Computed values

LaNiN (#131) by r2SCAN → shear modulus 47 GPa, Young's modulus 126 GPa
B19 WIr, (111) surface by r2SCAN → work function 4.94 eV
Pd₁₂P₂H₅ (#25), spin-orbit: if heavy by r2SCAN with the coupling to phonons → Sommerfeld coefficient γ in r2SCAN, with any correction for spin-orbit coupling 20.85 mJ/(mol K²)
MgBe₂S₃ (#44), temperature: 300, grain: 20 by r2SCAN → lattice thermal conductivity in its best direction at 300 K by the Boltzmann equation in r2SCAN 39.85 W/(m K), mean lattice thermal conductivity with one isotope of each element at 300 K by the Boltzmann equation in r2SCAN 33.42 W/(m K), share of the heat-carrying phonons' scattering that is by four-phonon collisions at 300 K by the Boltzmann equation in r2SCAN 4.8 %, free path beyond which half of the heat is carried at 300 K by the Boltzmann equation in r2SCAN 98.6 nm, lattice thermal conductivity along a at 300 K by the Boltzmann equation in r2SCAN 39.85 W/(m K), lattice thermal conductivity along b at 300 K by the Boltzmann equation in r2SCAN 27.09 W/(m K)
Sr₂BiI (#227), temperature: 900, bands: hse06, carriers: electrons, doping: 19 by perturbation theory (r2SCAN) → electronic permittivity, as AMSET was given it 6.3
Hg₂TlAs₂ (#166) by rev-vdW-DF2 → density 9.38 g/cm³, states at Fermi level 0.206 per eV per atom
Tl₂SiTe₃ (#2) by r2SCAN+rVV10 → shear modulus 6 GPa, Young's modulus 15 GPa
LiMgBi (#65) by r2SCAN → theoretical least direct gap 0.19 eV; vs experimental value: LiMgBi (antifluorite type, F-43m): band gap 0.4 eV
Se₃S (#152) by r2SCAN+rVV10 → volume 26.3 Å³ per atom
β-Y2Si2O7 (C2/m) by HSE06 → formation energy -3.38 eV per atom
K₂SnSi₃O₉·H₂O (#14) by r2SCAN → formation energy -2.40 eV per atom
GaAl(H2S)BrCl5·H2O (P1) by r2SCAN+rVV10 → energy above competing phases -3 meV/atom
NaAu3Ga4S8 (P2) by r2SCANh → formation energy -0.65 eV per atom
Pb₃MoO₆ (#36), (110) surface by r2SCAN → surface energy 0.13 J/m²
Zr3O2 (R-3c) by phonons alone in r2SCAN, at 300 K → mean free path of electrons at 300 K in r2SCAN, with any correction for spin-orbit coupling 11.6 nm, phonon-limited resistivity at 300 K in r2SCAN, with any correction for spin-orbit coupling 68.68 μΩ cm
Ni₄GeTe₂ (#166) by PBEsol → density 7.99 g/cm³, energy above competing phases 37 meV/atom, states at Fermi level 0.57 per eV per atom